DFT results

[PBEsol] monoclinic TiMoCN in Cm, (001)-plane biaxial strain: -3.6%: electronic density of states near the Fermi level (within about 0.4 eV) = 0.346 states/eV per atom, energy relative to the unstrained structure = 52.68 meV atom⁻¹, avg. in-plane stress (+ = tension) = -22.91 GPa
[r2SCAN] monoclinic Ge5C7 in Cm, pressure: 4 GPa: electronic density of states near the Fermi level (within about 0.4 eV) = 0.129 states/eV per atom
[PBEsol] cubic Fe2GeS4 in Fd-3m: electronic density of states near the Fermi level (within about 0.4 eV) = 0.541 states/eV per atom
[PBEsol] tetragonal MgVPCl in P4/mmm, -2.25% biaxial strain in (001), no Poisson relaxation (remark: doubtful): electronic density of states near the Fermi level (within about 0.4 eV) = 0.649 states/eV per atom
[r2SCAN] trigonal HfW2CN2 in P3m1, pressure: 2 GPa: electronic density of states near the Fermi level (within about 0.4 eV) = 0.430 states/eV per atom
[PBE+D3(BJ)] AgAuTe in Fddd: electronic density of states near the Fermi level (within about 0.4 eV) = 0.093 states/eV per atom
[r2SCAN] hexagonal WMo2N3 in P-6m2, (11-20)-plane biaxial strain: -1%: electronic density of states near the Fermi level (within about 0.4 eV) = 0.436 states/eV per atom, energy relative to the unstrained structure = 5.088 meV atom⁻¹, avg. in-plane stress (+ = tension) = -8.066 GPa
[r2SCAN] trigonal Ge2Au2Te5 in P-3m1, P-3m1-ordered, unlike-pair fraction 29%: electronic density of states near the Fermi level (within about 0.4 eV) = 0.434 states/eV per atom
[LAK] quadruple perovskite SrCu3Ru4O12: electronic density of states near the Fermi level (within about 0.4 eV) = 0.470 states/eV per atom, electron spin polarization in an energy window around E_F = -11.25 %, largest atomic spin magnetic moment = 1.339 μB
[PBEsol] CoIn3 in P42/mnm, +1.5% biaxial strain in the (001) plane: electronic density of states near the Fermi level (within about 0.4 eV) = 0.445 states/eV per atom, energy relative to the unstrained structure = 4.202 meV atom⁻¹, avg. in-plane stress (+ = tension) = 2.148 GPa
[LDA] orthorhombic HgSi4 in Fmmm: electronic density of states near the Fermi level (within about 0.4 eV) = 0.335 states/eV per atom
[LDA] trigonal In5SbSe2Te7 in P3m1: electronic density of states near the Fermi level (within about 0.4 eV) = 0.352 states/eV per atom
[PBEsol] orthorhombic LiAlNbP3 in Ama2, at the lattice parameters of LiAlVP3 (remark: doubtful: the average over energy may be far from the value at the Fermi level itself, and can even change the other way): electronic density of states near the Fermi level (within about 0.4 eV) = 0.329 states/eV per atom
[r²SCAN+D3(BJ)] trigonal AlP2N3 in P3m1: electronic density of states near the Fermi level (within about 0.4 eV) = 0.122 states/eV per atom
[LDA] Ta5SiC6 in P31m: electronic density of states near the Fermi level (within about 0.4 eV) = 0.346 states/eV per atom
[rev-vdW-DF2] hexagonal V2WC3 in P-62c, at the lattice parameters of V2WN3: electronic density of states near the Fermi level (within about 0.4 eV) = 0.717 states/eV per atom
[LDA] MnFeNi6 in P4/mmm, at 10 GPa: electronic density of states near the Fermi level (within about 0.4 eV) = 0.942 states/eV per atom, electron spin polarization in an energy window around E_F = -12.04 %, largest atomic spin magnetic moment = 2.813 μB
[LDA (VWN)] HfTa5C6 in C2/m: electronic density of states near the Fermi level (within about 0.4 eV) = 0.305 states/eV per atom
[r2SCAN] monoclinic Zr6GaAl5 in C2/m: electronic density of states near the Fermi level (within about 0.4 eV) = 0.646 states/eV per atom
[r2SCAN] orthorhombic Sn2WReS8 in Pmm2 (remark: doubtful: the cells may differ in a second way, such as a distortion that only some of them made, so their differences needn't come from the stated change): electronic density of states near the Fermi level (within about 0.4 eV) = 0.324 states/eV per atom
[WC] orthorhombic Hf3CN2 in Cmcm: electronic density of states near the Fermi level (within about 0.4 eV) = 0.243 states/eV per atom
[PBEsol] Ti4CN3 in Pmmm: electronic density of states near the Fermi level (within about 0.4 eV) = 0.358 states/eV per atom, modulus of rigidity (Hill average) = 205.6 GPa, E_VRH = 499.8 GPa
[TPSS] tetragonal Ti5RhAl10 in P4mm: electronic density of states near the Fermi level (within about 0.4 eV) = 0.519 states/eV per atom
[r2SCAN] Sn2GeSiTe8 in Pmmm: electronic density of states near the Fermi level (within about 0.4 eV) = 0.679 states/eV per atom